Computed values

We ran DFT (r2SCAN) on Mn3Rh4Ge (I4/mmm) and found that its number of electrons in occupied 3d states per Mn atom is 5.5, its Mn 3d-band center vs. E_F (occupied states) is -2.60 eV, its number of electrons in occupied 4d states per Rh atom is 8.5, its Rh 4d-band center vs. E_F (occupied states) is -2.61 eV, its number of electrons in occupied 4s states per Ge atom is 1.4 and its Ge 4s-band center vs. E_F (occupied states) is -9.59 eV.
When C19H17NS (P-1) is calculated with r2SCAN+rVV10, the number of electrons in occupied 3p states per S atom is 4.2 and the occupied S 3p band centre relative to the VBM is -1.97 eV.
We ran DFT (r2SCAN) on BaY2Si6 (P6/mmm) and found that its number of electrons in occupied 5p states per Ba atom is 5.9, its Ba 5p-band center vs. E_F (occupied states) is -13.17 eV, its number of electrons in occupied 4d states per Y atom is 2.2, its Y 4d-band center vs. E_F (occupied states) is -2.60 eV, its number of electrons in occupied 3p states per Si atom is 3.0 and its Si 3p-band center vs. E_F (occupied states) is -4.02 eV.
We ran DFT (r2SCAN) on Sc2InO (Cmcm) and found that its number of electrons in occupied 3d states per Sc atom is 1.7, its Sc 3d-band center vs. E_F (occupied states) is -2.52 eV, its number of electrons in occupied 5s states per In atom is 1.2, its In 5s-band center vs. E_F (occupied states) is -5.72 eV, its number of electrons in occupied 5p states per In atom is 2.5 and its In 5p-band center vs. E_F (occupied states) is -1.99 eV.
We ran DFT (r2SCAN) on La3NiSn3 (C2/m) and found that its number of electrons in occupied 5d states per La atom is 2.2, its La 5d-band center vs. E_F (occupied states) is -1.85 eV, its number of electrons in occupied 4f states per La atom is 0.1, its La 4f-band center vs. E_F (occupied states) is -1.40 eV, its number of electrons in occupied 3d states per Ni atom is 8.9 and its Ni 3d-band center vs. E_F (occupied states) is -1.55 eV.
When Ba8AuIn2 (C2/m) is calculated with DFT (r2SCAN), the number of electrons in occupied 5p states per Ba atom is 6.0, the Ba 5p-band center vs. E_F (occupied states) is -14.50 eV, the number of electrons in occupied 5d states per Au atom is 9.8, the Au 5d-band center vs. E_F (occupied states) is -4.33 eV, the number of electrons in occupied 5s states per In atom is 1.7 and the In 5s-band center vs. E_F (occupied states) is -4.88 eV.
We ran r2SCAN+U on Cr(SeO3)F (P-1) and found that its number of electrons in occupied 3d states per Cr atom is 4.0, its occupied Cr 3d band centre relative to the VBM is -2.34 eV, its number of electrons in occupied 4p states per Se atom is 2.1, its occupied Se 4p band centre relative to the VBM is -5.23 eV, its number of electrons in occupied 2p states per O atom is 4.9 and its occupied O 2p band centre relative to the VBM is -3.28 eV.
We ran r2SCAN+rVV10 on K2GaCl4F (P4/mmm) and found that its number of electrons in occupied 3p states per K atom is 6.0, its occupied K 3p band centre relative to the VBM is -11.19 eV, its number of electrons in occupied 4s states per Ga atom is 0.7, its occupied Ga 4s band centre relative to the VBM is -6.82 eV, its number of electrons in occupied 4p states per Ga atom is 0.8 and its occupied Ga 4p band centre relative to the VBM is -3.15 eV.
We ran r2SCAN+U+rVV10 on Ag3WCl8 (C222) and found that its number of electrons in occupied 4d states per Ag atom is 9.9, its occupied Ag 4d band centre relative to the VBM is -2.46 eV, its number of electrons in occupied 5d states per W atom is 4.1, its number of electrons in occupied 3p states per Cl atom is 5.4 and its occupied Cl 3p band centre relative to the VBM is -3.32 eV.
We ran r2SCAN+rVV10 on Ba2AlSnSe5 (Cmc2_1) and found that its number of electrons in occupied 4p states per Se atom is 4.9 and its Se 4p-band center vs. E_F (occupied states) is -2.59 eV.
When La4Y3ScTe8 (R-3m) is calculated with r2SCAN+rVV10, the number of electrons in occupied 5s states per Te atom is 1.6, the Te 5s-band center vs. E_F (occupied states) is -12.59 eV, the number of electrons in occupied 5p states per Te atom is 4.4 and the Te 5p-band center vs. E_F (occupied states) is -4.32 eV.
When Ag2Zn2Ga5 (P-1) is calculated with DFT (r2SCAN), the number of electrons in occupied 4p states per Ga atom is 2.3 and the Ga 4p-band center vs. E_F (occupied states) is -3.85 eV.
We ran r2SCAN+rVV10 on La4SbSe2S (Imma) and found that its number of electrons in occupied 5d states per La atom is 2.1, its number of electrons in occupied 4f states per La atom is 0.2, its La 4f-band center vs. E_F (occupied states) is -2.23 eV, its number of electrons in occupied 5s states per Sb atom is 1.4, its Sb 5s-band center vs. E_F (occupied states) is -9.38 eV and its number of electrons in occupied 5p states per Sb atom is 3.6.
When Ti3SbN (C2/m) is calculated with DFT (r2SCAN), the number of electrons in occupied 3d states per Ti atom is 2.8, the Ti 3d-band center vs. E_F (occupied states) is -2.21 eV, the number of electrons in occupied 5s states per Sb atom is 1.6, the Sb 5s-band center vs. E_F (occupied states) is -10.44 eV, the number of electrons in occupied 5p states per Sb atom is 3.7 and the Sb 5p-band center vs. E_F (occupied states) is -4.03 eV.
We ran DFT (r2SCAN) on CaY3Pt8 (P3m1) and found that its number of electrons in occupied 4d states per Y atom is 2.0, its Y 4d-band center vs. E_F (occupied states) is -3.08 eV, its number of electrons in occupied 5d states per Pt atom is 9.0 and its Pt 5d-band center vs. E_F (occupied states) is -3.52 eV.
When CeZr2MoO8 (Cmmm) is calculated with r2SCAN+U, the number of electrons in occupied 5d states per Ce atom is 1.4, the occupied Ce 5d band centre relative to the VBM is -4.27 eV, the number of electrons in occupied 4f states per Ce atom is 0.9, the occupied Ce 4f band centre relative to the VBM is -2.42 eV, the number of electrons in occupied 4d states per Zr atom is 1.7 and the occupied Zr 4d band centre relative to the VBM is -4.33 eV.